| Formula | Symmetry | Case | Theory | Remark | Result |
|---|---|---|---|---|---|
| MnAl6Pb2 | P-62m, #189 | - | GGA-PBEsol | - | bulk elastic modulus 64 GPa |
| GeBiSbSe4 | Pm, #6 | Pm ordering, 56% unlike pairs | r2SCAN+rVV10 | - | mean atomic volume 26.7 Å^3/atom |
| TiRh2Al5 | P2/m, #10 | - | MACE-MPA-0 (machine-learned potential) | - | lowest optical-branch frequency at the BZ center (negative for an imaginary mode) 27.66 cm⁻¹ |
| Ca2Ir4InGe3 | P-4m2 | - | r2SCAN meta-GGA | - | near-Fermi-level density of states (DOS, window half-width ≈ 0.2 eV) 0.412 states/eV per atom |
| KAgBa2Sb2 | P-6m2 | - | r2SCAN meta-GGA | - | mean atomic volume 36.2 Å^3/atom |
| Sn2GeSe6 | - | 2D sheet, biaxial strain ε∥ = +1% | r2SCAN+SOC | - | calculated energy gap 0.73 eV |
| PdNiAuIn | Pmmm, #47 | - | r2SCAN meta-GGA | doubtful | ⟨vF⟩ 4.438 10⁵ m/s |
| TaFe4Au | F-43m, #216 | - | GGA-PBEsol | - | near-Fermi-level density of states (DOS, window half-width ≈ 0.2 eV) 0.567 states/eV per atom; degree of spin polarisation around EF -4.26 %; Hill-averaged shear modulus GH 119.5 GPa; isotropic Young's modulus in the Voigt–Reuss–Hill (VRH) scheme 307.9 GPa; elastic constant C11 387.4 GPa; elastic constant C12 170.3 GPa |